Calculated properties

* adsorbed tungsten atom on the Si/W-terminated (103) facet of WSi<sub>2</sub> in the C11b structure, ideal cut: DFT (PBEsol) (remark: the same calculation in r2SCAN missed its lab check on pure metals' adatoms; its lowest form is W on Si's site plus Si adatom; this ideal face wouldn't be stable in equilibrium; may not be converged with the cell's size) activation energy of diffusion, formation plus migration (along [010], stoichiometric crystal at 300 °C) 2.33 eV
* silicon vacancy defect on the (112) surface (Si termination) of C11b-structured MoSi<sub>2</sub>, top atoms shifted to the lowest form found in the cut's own cell: r2SCAN meta-GGA (remark: this method missed its lab check on pure metals' adatoms; may depend on the cell's size; this form of the face wouldn't be stable in equilibrium; may not be converged with the cell's size) activation energy of diffusion, formation plus migration (along [11-1], stoichiometric crystal at 300 °C) 1.94 eV, activation energy of diffusion, formation plus migration (across [11-1], stoichiometric crystal at 300 °C) 1.14 eV